Calculated properties

When ScTa2V in Pmm2 is calculated with PBE, the mass per unit volume is 10.42 g/cm^3, the mean distance to the closest neighbouring atom is 2.815 Å, the lattice parameter a is 3.356 Å, the b-axis length is 4.549 Å, the lattice parameter c is 4.778 Å and the mean distance d_avg of the 12 nearest atoms from the Ta site is 2.987 Å.

When Fe2Co3Pt3 in P4mm is calculated with PBEsol, the mass per unit volume is 14.48 g/cm^3, the mean distance to the closest neighbouring atom is 2.514 Å, the lattice parameter a is 3.734 Å, the lattice parameter c is 7.187 Å and the mean distance d_avg of the 12 nearest atoms from the Pt site is 2.666 Å.

We ran PBEsol on Mg2CdZnO4 in Cm and found that its mass per unit volume is 5.743 g/cm^3, its mean distance to the closest neighbouring atom is 2.141 Å, its lattice parameter a is 10.74 Å, its b-axis length is 6.183 Å, its lattice parameter c is 7.587 Å and its angle between the a and c axes of the conventional cell is 90.10 degrees.

We ran PBE on RbYHf2O6 in P4/mmm and found that its mass per unit volume is 7.527 g/cm^3, its mean distance to the closest neighbouring atom is 2.206 Å, its lattice parameter a is 4.099 Å, its lattice parameter c is 8.239 Å and its mean distance d_avg of the 12 nearest atoms from the Rb site is 3.072 Å.

When MgCo4O5 in R3m is calculated with PBE, the mass per unit volume is 4.862 g/cm^3, the mean distance to the closest neighbouring atom is 1.952 Å, the lattice parameter a is 3.215 Å, the lattice parameter c is 38.94 Å and the mean distance d_avg of the 4 nearest atoms from the Co site is 1.960 Å.

We ran PBEsol on Ag9In2Ga in P2/m and found that its mass per unit volume is 10.16 g/cm^3, its mean distance to the closest neighbouring atom is 2.840 Å, its lattice parameter a is 5.792 Å, its b-axis length is 4.152 Å, its lattice parameter c is 9.063 Å and its angle between the a and c axes of the conventional cell is 107.8 degrees.

When ordered SnSe0.5Te0.5 in P2_1/m is calculated with r²SCAN+rVV10, the mass per unit volume is 6.178 g/cm^3, the mean distance to the closest neighbouring atom is 2.835 Å, the lattice parameter a is 9.321 Å, the b-axis length is 4.282 Å, the lattice parameter c is 12.83 Å and the angle between the a and c axes of the conventional cell is 111.3 degrees.

When Ge3Sb4 in P6_3/m is calculated with PBE, the mass per unit volume is 4.839 g/cm^3, the mean distance to the closest neighbouring atom is 2.738 Å, the lattice parameter a is 11.23 Å, the lattice parameter c is 4.428 Å and the mean distance d_avg of the 3 nearest atoms from the Sb site is 2.752 Å.

When CoAl2Ni in Cm is calculated with PBEsol, the mass per unit volume is 6.024 g/cm^3, the mean distance to the closest neighbouring atom is 2.440 Å, the lattice parameter a is 8.773 Å, the b-axis length is 2.762 Å, the lattice parameter c is 4.085 Å and the angle between the a and c axes of the conventional cell is 107.1 degrees.

When ordered Cs0.25K0.75Cl in Pm-3m (-1.6% biaxial strain in the (001) plane) is calculated with PBE, the mass per unit volume is 2.309 g/cm^3, the mean distance to the closest neighbouring atom is 3.255 Å, the distance from chlorine to the closest atom in its first coordination shell is 3.255 Å, the largest Cl–ligand distance in the first coordination shell is 3.327 Å and the out-of-plane strain ε⊥ for the (001) orientation is 0.579 %.

We ran PBEsol on ZrTa in Cmmm and found that its mass per unit volume is 11.63 g/cm^3, its mean distance to the closest neighbouring atom is 2.911 Å, its lattice parameter a is 3.340 Å, its b-axis length is 4.770 Å, its lattice parameter c is 4.880 Å and its closest interatomic contact involving tantalum is 2.911 Å.

We ran PBE on cuprous aluminate in I-42d and found that its mass per unit volume is 4.461 g/cm^3, its mean distance to the closest neighbouring atom is 1.879 Å, its lattice parameter a is 4.612 Å, its lattice parameter c is 8.577 Å and its mean distance d_avg of the 4 nearest atoms from the O site is 1.967 Å. In experiments on CuAlO2 (rhombohedral, R-3m), the density is 5.104 g/cm³ (X-ray).

We ran PBE on TiCrCo4 in F-43m (-2.25% biaxial strain in the (001) plane) and found that its mass per unit volume is 7.843 g/cm^3, its mean distance to the closest neighbouring atom is 2.419 Å, its distance from chromium to the closest atom in its first coordination shell is 2.696 Å, its largest Cr–ligand distance in the first coordination shell is 2.848 Å and its out-of-plane strain ε⊥ for the (001) orientation is 1.941 %.

We ran PBEsol on ordered CdS0.5Se0.5 in R-3m and found that its mass per unit volume is 6.613 g/cm^3, its mean distance to the closest neighbouring atom is 2.745 Å, its lattice parameter a is 3.904 Å, its lattice parameter c is 19.17 Å and its mean distance d_avg of the 6 nearest atoms from the Cd site is 2.763 Å.

We ran PBEsol on Zr3N in R-3c and found that its mass per unit volume is 6.760 g/cm^3, its mean distance to the closest neighbouring atom is 2.244 Å, its lattice parameter a is 5.611 Å, its lattice parameter c is 15.55 Å and its mean distance d_avg of the 6 nearest atoms from the N site is 2.244 Å.

We ran PBEsol on Ru2Ga in P6_3/mmc and found that its mass per unit volume is 10.94 g/cm^3, its mean distance to the closest neighbouring atom is 2.514 Å, its lattice parameter a is 4.337 Å, its lattice parameter c is 5.065 Å and its mean distance between the Ru site and its first-shell neighbors is 2.726 Å.

We ran PBEsol on AgCo in P3m1 and found that its mass per unit volume is 10.14 g/cm^3, its mean distance to the closest neighbouring atom is 2.522 Å, its lattice parameter a is 2.679 Å, its lattice parameter c is 8.793 Å and its mean distance d_avg of the 12 nearest atoms from the Co site is 2.614 Å.

When calcium fluoride in Fm-3m (+1.2% biaxial strain in the (001) plane) is calculated with PBEsol, the mass per unit volume is 3.204 g/cm^3, the mean distance to the closest neighbouring atom is 2.360 Å, the distance from calcium to the closest atom in its first coordination shell is 2.360 Å, the largest Ca–ligand distance in the first coordination shell is 2.360 Å and the out-of-plane strain ε⊥ for the (001) orientation is -0.653 %. In the lab, unstrained CaF2 (CaF2 type, Fm-3m) shows a density of 3.18 g/cm³.

We ran PBE on Cd2Bi in Fmmm (remark: doubtful) and found that its mass per unit volume is 9.056 g/cm^3, its mean distance to the closest neighbouring atom is 3.129 Å, its lattice parameter a is 4.510 Å, its b-axis length is 5.104 Å, its lattice parameter c is 13.82 Å and its closest interatomic contact involving bismuth is 3.324 Å.

When WReS4 in P-6m2 is calculated with rev-vdW-DF2, the mass per unit volume is 7.737 g/cm^3, the mean distance to the closest neighbouring atom is 2.410 Å, the lattice parameter a is 3.181 Å, the lattice parameter c is 12.20 Å and the mean distance d_avg of the 3 nearest atoms from the S site is 2.410 Å.

We ran LDA on Co in Fm-3m and found that its mass per unit volume is 9.758 g/cm^3, its mean distance to the closest neighbouring atom is 2.421 Å, its lattice parameter a is 3.423 Å and its mean distance d_avg of the 12 nearest atoms from the Co site is 2.421 Å. In experiments on it, the density is 8.8 g/cm³ (fcc, 298 K) and a = 3.55 Å (β, fcc).

When Hf3NbO8 in Pm-3m (-1.5% biaxial strain in the (001) plane) is calculated with r2SCAN, the mass per unit volume is 10.15 g/cm^3, the mean distance to the closest neighbouring atom is 2.155 Å, the distance from hafnium to the closest atom in its first coordination shell is 2.158 Å, the largest Hf–ligand distance in the first coordination shell is 2.161 Å and the out-of-plane strain ε⊥ for the (001) orientation is 0.727 %.

When stannite copper nickel tin sulfide is calculated with PBE, the mass per unit volume is 4.631 g/cm^3, the mean distance to the closest neighbouring atom is 2.279 Å, the lattice parameter a is 5.381 Å, the lattice parameter c is 10.72 Å and the mean distance d_avg of the 4 nearest atoms from the Ni site is 2.225 Å.

When RbHg2AsSe in I-4m2 is calculated with r2SCAN, the mass per unit volume is 6.228 g/cm^3, the mean distance to the closest neighbouring atom is 2.781 Å, the lattice parameter a is 4.745 Å, the lattice parameter c is 15.17 Å and the mean distance d_avg of the 3 nearest atoms from the Hg site is 2.639 Å.